DFT results

CrVF5 (C2/c)
functional: PBE
formation energy from the elements: -2.5 eV/atom